With r²SCAN+SOC, we obtain for TiGe (Cmcm) (remark: doubtful: it includes the strain energy of another functional's geometry) an enthalpy of formation of -0.62 eV/atom.
Calculations on cubic AgCaSrAs (F-43m) with DFT-PBEsol yield an enthalpy of formation of -0.71 eV/atom.
Calculations on hexagonal Hf4O2AsTe (P-6m2) with DFT-PBEsol yield an enthalpy of formation of -1.41 eV/atom.
Calculations on orthorhombic MnBaO2 (Cmcm) with DFT-r2SCAN yield an enthalpy of formation of -2.34 eV/atom.
With DFT-r2SCAN, we obtain for cubic Cu3Zn (Fm-3m) an enthalpy of formation of -0.05 eV/atom. In the lab, Cu3Zn (phase not stated) shows a formation enthalpy of -30.1 kJ/mol (298 K).
With DFT-r2SCAN, we obtain for Y3LuNi4Sb4 (P-43m) an enthalpy of formation of -0.99 eV/atom.
With DFT-r2SCAN, we obtain for BaCdIn3 (I4mm) an enthalpy of formation of -0.49 eV/atom.
With DFT-HSE06, we obtain for tetragonal Bi2SnAu3 (I4/mmm) an enthalpy of formation of 0.02 eV/atom.
With r²SCAN+SOC, we obtain for tetragonal TaGeAs (I4mm) (remark: doubtful: it includes the strain energy of another functional's geometry) an enthalpy of formation of -0.21 eV/atom.
With PET-OMat-S (machine-learned potential), we obtain for Mg2Ti3Ag (P4/mmm) an enthalpy of formation of 0.21 eV/atom.
With DFT-HSE06, we obtain for rhombohedral PtV2C (R3m) an enthalpy of formation of -0.68 eV/atom.
Calculations on In2GaPSb2 (P3m1) with DFT-PBEsol yield an enthalpy of formation of -0.10 eV/atom.